bond scission of adsorbed MoOBr3 that gives MoOBr2* and Br* on molybdenum (110) by rev-vdW-DF2 (remark: this method missed its lab check; further bonds break past the saddle) → activation barrier relative to the adsorbed reactant 0.09 eV